Calculated properties

Calculations on a Zn atom (with a share of the trapped electrons; neighbours O at 1.91 and 1.99 Å; nearest metal Ga at 2.35 Å; 4.66 Å from the defect) at interstitial H (charge -1; as a hydroxyl; nearest metals Ga at 2.5 Å, Zn at 2.6 Å, Zn at 2.7 Å, Ga at 2.7 Å and Ga at 3.6 Å) in amorphous gallium zinc oxide with an atomic Ga:Zn ratio of 1:1 with r²SCAN (remark: not checked against measurements; a learned potential made the glass; metals trap two of the electrons; includes a lasting rearrangement of the glass; without the cell's charged background, about 0.2 eV higher per unit of positive charge; with the core hole its sign may differ) yield a Zn 1s XPS binding energy shift (initial-state approximation) referenced to the mean of all Zn sites in the defect-free film of 0.74 eV and an initial-state contribution to the Zn 1s binding energy shift, referenced to the same atom with no defect present of 0.63 eV.
Calculations on a Zn atom (bonded to 4 O; 3.94 Å from the defect) at an O vacancy holding one H (charge +1; as H on metal; the missing O was bonded to 4 Zn; nearest metals Zn at 1.9 Å, Zn at 2.0 Å, Zn at 2.2 Å, Zn at 2.3 Å and Zn at 2.7 Å) in amorphous indium zinc oxide with an atomic In:Zn ratio of 1:5 with r²SCAN (remark: not checked against measurements; a learned potential made the glass; without the cell's charged background, about 0.2 eV higher per unit of positive charge; with the core hole its sign may differ) yield a Zn 1s XPS binding energy shift (initial-state approximation) referenced to the mean of all Zn sites in the defect-free film of 0.49 eV and an initial-state contribution to the Zn 1s binding energy shift, referenced to the same atom with no defect present of 0.13 eV.
Calculations on a Zn atom (bonded to 4 O; 3.41 Å from the defect) at an O vacancy (charge 0; the missing O was bonded to 1 In and 2 Zn; nearest metals Zn at 1.4 Å, Zn at 1.7 Å, In at 1.9 Å, Zn at 3.4 Å and Zn at 3.5 Å) in amorphous In-Zn oxide (In:Zn = 1:1) with r²SCAN (remark: not checked against measurements; a learned potential made the glass; with the core hole its sign may differ) yield a Zn 1s XPS binding energy shift (initial-state approximation) referenced to the mean of all Zn sites in the defect-free film of -0.25 eV and an initial-state contribution to the Zn 1s binding energy shift, referenced to the same atom with no defect present of -0.06 eV.
Calculations on a Zn atom (bonded to 5 O; to 4 O without the defect; 3.34 Å from the defect) at an O vacancy with one H 3.6 Å away (charge -1; as H on metal; the missing O was bonded to 2 Ga and 1 Zn; the metals nearest to the vacant site are Ga at 1.5 Å, Ga at 1.6 Å, Zn at 2.1 Å, Ga at 3.2 Å and Ga at 3.2 Å) in amorphous gallium zinc oxide with an atomic Ga:Zn ratio of 2:1 with r²SCAN (remark: not checked against measurements; a learned potential made the glass; metals trap two of the electrons; includes a lasting rearrangement of the glass; without the cell's charged background, about 0.2 eV higher per unit of positive charge; with the core hole its sign may differ) yield a Zn 1s XPS binding energy shift (initial-state approximation) referenced to the mean of all Zn sites in the defect-free film of -0.27 eV and an initial-state contribution to the Zn 1s binding energy shift, referenced to the same atom with no defect present of 0.31 eV.
With r²SCAN, we obtain for a Zn atom (bonded to 4 O; 3.95 Å from the defect) at an O vacancy (charge +2; the missing O was bonded to 1 In, 1 Ga and 2 Zn; nearest metals Zn at 2.1 Å, Zn at 2.3 Å, In at 2.4 Å, Ga at 2.4 Å and Zn at 3.3 Å) in amorphous In-Ga-Zn oxide (In:Ga:Zn = 2:1:3) (remark: not checked against measurements; a learned potential made the glass; without the cell's charged background, about 0.2 eV higher per unit of positive charge; with the core hole its sign may differ) a Zn 1s XPS binding energy shift (initial-state approximation) referenced to the mean of all Zn sites in the defect-free film of -0.27 eV and an initial-state contribution to the Zn 1s binding energy shift, referenced to the same atom with no defect present of -0.04 eV.
Calculations on a Zn atom (bonded to 4 O; 3.65 Å from the defect) at interstitial H (charge -1; as H on metal; nearest metals In at 1.8 Å, Zn at 2.5 Å, Zn at 2.6 Å, Zn at 2.7 Å and Zn at 3.2 Å) in amorphous indium zinc oxide with an atomic In:Zn ratio of 1:3 with r²SCAN (remark: not checked against measurements; a learned potential made the glass; usually not the lowest form at this charge; without the cell's charged background, about 0.2 eV higher per unit of positive charge; with the core hole its sign may differ) yield a Zn 1s XPS binding energy shift (initial-state approximation) referenced to the mean of all Zn sites in the defect-free film of -0.13 eV and an initial-state contribution to the Zn 1s binding energy shift, referenced to the same atom with no defect present of 0.02 eV.
With r²SCAN, we obtain for a Zn atom (bonded to 4 O; 3.15 Å from the defect) at an O vacancy (charge +2; the missing O was bonded to 1 Ga and 2 Zn; nearest metals Zn at 2.3 Å, Zn at 2.6 Å, Ga at 2.9 Å, Zn at 3.1 Å and Zn at 3.1 Å) in amorphous Ga-Zn oxide (Ga:Zn = 1:2) (remark: not checked against measurements; a learned potential made the glass; without the cell's charged background, about 0.2 eV higher per unit of positive charge; with the core hole its sign may differ) a Zn 1s XPS binding energy shift (initial-state approximation) referenced to the mean of all Zn sites in the defect-free film of -0.06 eV and an initial-state contribution to the Zn 1s binding energy shift, referenced to the same atom with no defect present of -0.07 eV.
With r²SCAN, we obtain for a Zn atom (bonded to 4 O; 3.10 Å from the defect) at interstitial H (charge -1; as a hydroxyl; nearest metals Zn at 2.5 Å, In at 2.8 Å, Zn at 2.9 Å, Zn at 3.1 Å and In at 3.1 Å) in amorphous indium zinc oxide with an atomic In:Zn ratio of 1:2 (remark: not checked against measurements; a learned potential made the glass; it may ionize in a larger cell; metals trap two of the electrons, and in HSE06 such forms are almost never as stable as charge +1; without the cell's charged background, about 0.2 eV higher per unit of positive charge; with the core hole its sign may differ) a Zn 1s XPS binding energy shift (initial-state approximation) referenced to the mean of all Zn sites in the defect-free film of -0.03 eV and an initial-state contribution to the Zn 1s binding energy shift, referenced to the same atom with no defect present of 0.41 eV.
Calculations on a Zn atom (bonded to 4 O; 3.95 Å from the defect) at an O vacancy with one H 4.0 Å away (charge -1; as H on metal; the missing O was bonded to 2 In and 1 Ga; the metals nearest to the vacant site are Zn at 1.7 Å, In at 2.0 Å, In at 2.5 Å, Zn at 3.0 Å and Ga at 3.5 Å) in amorphous InGaZnO4 (cooled at 270 K/ps) with r²SCAN (remark: not checked against measurements; a learned potential made the glass; it may ionize in a larger cell; metals trap two of the electrons, and in HSE06 such forms are almost never as stable as charge +1; without the cell's charged background, about 0.2 eV higher per unit of positive charge; with the core hole its sign may differ) yield a Zn 1s XPS binding energy shift (initial-state approximation) referenced to the mean of all Zn sites in the defect-free film of 0.43 eV and an initial-state contribution to the Zn 1s binding energy shift, referenced to the same atom with no defect present of 0.25 eV.
Calculations on a Zn atom (bonded to 4 O; 3.59 Å from the defect) at interstitial H (charge -1; as H on metal; nearest metals Zn at 1.6 Å, Zn at 1.7 Å, In at 2.9 Å, In at 3.3 Å and Zn at 3.6 Å) in amorphous In-Zn oxide (In:Zn = 2:1) with r²SCAN (remark: not checked against measurements; a learned potential made the glass; usually not the lowest form at this charge; includes a lasting rearrangement of the glass; without the cell's charged background, about 0.2 eV higher per unit of positive charge; with the core hole its sign may differ) yield a Zn 1s XPS binding energy shift (initial-state approximation) referenced to the mean of all Zn sites in the defect-free film of -0.23 eV and an initial-state contribution to the Zn 1s binding energy shift, referenced to the same atom with no defect present of -0.21 eV.
With r²SCAN, we obtain for a Zn atom (neighbours O at 1.84, 1.85 and 1.98 Å; nearest metal In at 3.07 Å; 3.83 Å from the defect) at an O vacancy (charge +2; the missing O was bonded to 1 In and 2 Ga; nearest metals Ga at 2.1 Å, In at 2.1 Å, Ga at 2.6 Å, Ga at 3.0 Å and In at 3.5 Å) in amorphous In-Ga-Zn oxide (In:Ga:Zn = 1:4:1) (remark: not checked against measurements; a learned potential made the glass; without the cell's charged background, about 0.2 eV higher per unit of positive charge; with the core hole its sign may differ) a Zn 1s XPS binding energy shift (initial-state approximation) referenced to the mean of all Zn sites in the defect-free film of 0.78 eV and an initial-state contribution to the Zn 1s binding energy shift, referenced to the same atom with no defect present of 0.69 eV.
Calculations on a Zn atom (bonded to 5 O; 3.20 Å from the defect) at an O vacancy with one H 2.7 Å away (charge -1; as H on metal; the missing O was bonded to 2 In and 2 Zn; the metals nearest to the vacant site are In at 1.7 Å, Zn at 1.9 Å, In at 2.0 Å, Zn at 2.7 Å and Ga at 3.6 Å) in non-crystalline In–Ga–Zn oxide with [In]:[Ga]:[Zn] = 5:1:6 with r²SCAN (remark: not checked against measurements; a learned potential made the glass; it may ionize in a larger cell; metals trap two of the electrons, and in HSE06 such forms are almost never as stable as charge +1; without the cell's charged background, about 0.2 eV higher per unit of positive charge; with the core hole its sign may differ) yield a Zn 1s XPS binding energy shift (initial-state approximation) referenced to the mean of all Zn sites in the defect-free film of 0.12 eV and an initial-state contribution to the Zn 1s binding energy shift, referenced to the same atom with no defect present of 0.00 eV.